{"formula": "tetragonal AgLaSi", "sg": "I41md", "case": "lattice parameters set to LaZnSi values", "xc": "HSE03", "DOS near EF (about ±0.2 eV) [states/eV per atom]": 0.622}
{"formula": "cubic Ga3Mo", "sg": "Pm-3m", "xc": "AM05", "DOS near EF (about ±0.2 eV) [states/eV per atom]": 0.806, "⟨vF⟩ [10⁵ m/s]": 4.064, "spin polarisation of the electronic states near the Fermi level [%]": 4.85, "largest atomic spin magnetic moment [μ_B]": 0.768}
{"formula": "hexagonal GeHfPt", "sg": "P-62m", "xc": "r2SCAN", "DOS near EF (about ±0.2 eV) [states/eV per atom]": 0.324, "ΔE (vs. F-43m phase) [meV/atom]": 156.1}
{"formula": "W3Rh5", "sg": "Amm2", "xc": "LDA", "DOS near EF (about ±0.2 eV) [states/eV per atom]": 0.805}
{"formula": "rhombohedral NiRhSi4", "sg": "R-3m", "xc": "r2SCAN", "DOS near EF (about ±0.2 eV) [states/eV per atom]": 0.165, "intraband plasma frequency ωp (isotropic average) [eV]": 5.134, "free-carrier plasma energy in the ab plane [eV]": 5.327, "ωp ∥ c [eV]": 4.724, "⟨ρλ⟩ (orientational average) [10⁻¹⁶ Ω m²]": 17.97, "basal-plane resistivity scaling figure of merit (ρ0λ) [10⁻¹⁶ Ω m²]": 16.60}
{"formula": "trigonal AuNiPb2", "sg": "P-3m1", "case": "(10-10) plane strained biaxially by -3.6%", "xc": "N12-SX", "DOS near EF (about ±0.2 eV) [states/eV per atom]": 0.374, "⟨vF⟩ [10⁵ m/s]": 10.29}
{"formula": "hexagonal Hf2NSc", "sg": "P63/mmc", "case": "+1.2% uniaxial deformation along [11-20]", "xc": "LDA", "DOS near EF (about ±0.2 eV) [states/eV per atom]": 1.031}
{"formula": "rhombohedral CTiZr", "sg": "R-3m", "xc": "HSE06", "DOS near EF (about ±0.2 eV) [states/eV per atom]": 0.415}
{"formula": "hexagonal CePPd", "sg": "P63/mmc", "xc": "AM05", "DOS near EF (about ±0.2 eV) [states/eV per atom]": 2.845, "spin polarisation of the electronic states near the Fermi level [%]": 75.26, "largest atomic spin magnetic moment [μ_B]": 0.746}
{"formula": "tetragonal Hf2NiTi", "sg": "P4mm", "xc": "mBEEF", "DOS near EF (about ±0.2 eV) [states/eV per atom]": 0.917, "⟨vF⟩ [10⁵ m/s]": 2.726}
{"formula": "monoclinic Ni4S3Te", "sg": "Pm", "case": "ε = +1.5% along [100], all other strain components zero", "xc": "r2SCAN+rVV10+SOC", "DOS near EF (about ±0.2 eV) [states/eV per atom]": 0.714}
{"formula": "trigonal CuInMgSn", "sg": "P3m1", "xc": "r2SCAN", "DOS near EF (about ±0.2 eV) [states/eV per atom]": 0.247, "intraband plasma frequency ωp (isotropic average) [eV]": 5.480, "free-carrier plasma energy in the ab plane [eV]": 5.558, "ωp ∥ c [eV]": 5.321, "⟨ρλ⟩ (orientational average) [10⁻¹⁶ Ω m²]": 16.83, "basal-plane resistivity scaling figure of merit (ρ0λ) [10⁻¹⁶ Ω m²]": 16.37}
{"formula": "Heusler ScPd2Sn", "sg": "Fm-3m", "case": "+3% uniaxial strain along [001], other dimensions held", "xc": "HSE06", "DOS near EF (about ±0.2 eV) [states/eV per atom]": 0.370, "⟨vF⟩ [10⁵ m/s]": 6.507}
{"formula": "cubic Ba4Cu", "sg": "Pm-3m", "case": "lattice parameters set to Ba4Pt values", "xc": "SG4", "DOS near EF (about ±0.2 eV) [states/eV per atom]": 1.203}
{"formula": "monoclinic Nb7Ta2", "sg": "C2/m", "case": "(100) plane strained biaxially by +2%", "xc": "optB88-vdW", "DOS near EF (about ±0.2 eV) [states/eV per atom]": 1.446}
{"formula": "cubic Ir4PtTi", "sg": "F-43m", "xc": "HSE06", "DOS near EF (about ±0.2 eV) [states/eV per atom]": 0.856}
{"formula": "trigonal Se6Ti2Zr", "sg": "P-3m1", "case": "ε = -3.6% along [1-100], all other strain components zero", "xc": "mBEEF", "DOS near EF (about ±0.2 eV) [states/eV per atom]": 0.169}
{"formula": "Ru2NiAl3", "sg": "P-3m1", "case": "at 2.5 GPa", "xc": "PBEsol", "DOS near EF (about ±0.2 eV) [states/eV per atom]": 0.230}
{"formula": "Fe2CoMn2Ni", "sg": "P4mm", "xc": "r2SCAN+rVV10", "DOS near EF (about ±0.2 eV) [states/eV per atom]": 0.606, "spin polarisation of the electronic states near the Fermi level [%]": -50.21, "largest atomic spin magnetic moment [μ_B]": 3.615}
{"formula": "trigonal CNb2", "sg": "P-3m1", "case": "-1.2% uniaxial deformation along [0001]", "xc": "HSE06", "DOS near EF (about ±0.2 eV) [states/eV per atom]": 0.247, "⟨vF⟩ [10⁵ m/s]": 4.030, "E_strained − E_unstrained [meV/atom]": 2.187, "uniaxial stress σ (positive in tension) [GPa]": -4.646}
{"formula": "trigonal HfMoSe3Te", "sg": "P3m1", "xc": "r2SCAN+rVV10+SOC", "DOS near EF (about ±0.2 eV) [states/eV per atom]": 0.296}
{"formula": "orthorhombic B4VW", "sg": "Immm", "xc": "PBEsol+SOC", "DOS near EF (about ±0.2 eV) [states/eV per atom]": 0.455}
{"formula": "TiRhCu", "sg": "C2/c", "xc": "PBEsol", "DOS near EF (about ±0.2 eV) [states/eV per atom]": 0.496}
{"formula": "orthorhombic CaGa4YZn2", "sg": "Amm2", "xc": "AM05", "DOS near EF (about ±0.2 eV) [states/eV per atom]": 0.360}
{"formula": "hexagonal AuZn5", "sg": "P-62m", "case": "at p = 5 GPa", "xc": "PBEsol", "DOS near EF (about ±0.2 eV) [states/eV per atom]": 0.162}
{"formula": "cubic Cu3Ge", "sg": "Pm-3m", "xc": "PBEsol+SOC", "DOS near EF (about ±0.2 eV) [states/eV per atom]": 0.323, "⟨vF⟩ [10⁵ m/s]": 9.628}
{"formula": "tetragonal Mg2MoPt3", "sg": "P4/mmm", "xc": "PBEsol", "DOS near EF (about ±0.2 eV) [states/eV per atom]": 0.418, "G_VRH [GPa]": 93.67, "Hill-averaged Young's modulus [GPa]": 238.2, "C11 [GPa]": 352.2, "C12 [GPa]": 52.63, "C13 [GPa]": 127.5}
{"formula": "rhombohedral Al2As4In3N", "sg": "R3m", "xc": "r2SCAN", "DOS near EF (about ±0.2 eV) [states/eV per atom]": 0.076}
{"formula": "MoPtSe4", "sg": "P-6m2", "xc": "PBEsol", "DOS near EF (about ±0.2 eV) [states/eV per atom]": 0.545}
{"formula": "tetragonal Nb2Si", "sg": "I4/mcm", "xc": "r2SCAN", "DOS near EF (about ±0.2 eV) [states/eV per atom]": 0.643}
{"formula": "cubic GeZn2", "sg": "Fm-3m", "xc": "WC", "DOS near EF (about ±0.2 eV) [states/eV per atom]": 0.185, "⟨vF⟩ [10⁵ m/s]": 10.50, "C12 [GPa]": 68.64}
{"formula": "HfTaNbCu", "sg": "F-43m", "case": "on the lattice of HfTaNbIr", "xc": "r2SCAN", "DOS near EF (about ±0.2 eV) [states/eV per atom]": 0.796, "⟨vF⟩ [10⁵ m/s]": 3.578, "intraband plasma frequency ωp (isotropic average) [eV]": 4.693, "⟨ρλ⟩ (orientational average) [10⁻¹⁶ Ω m²]": 9.736}